Compound; Space group; Case; Theory; Result
IrSnZr2; P21/c; spin polarization neglected; r²SCAN; atomic volume 21.1 Å^3/atom
BPdSc; Pmmm; -; r²SCAN; "shear modulus G 79 GPa; Young modulus 203 GPa"
Fe3LiMo2O8; C2/m; -; r2SCAN+U; formation enthalpy -1.85 eV atom⁻¹
Ba3MgTe4; Pnma; -; r²SCAN; theoretical E_gap 1.92 eV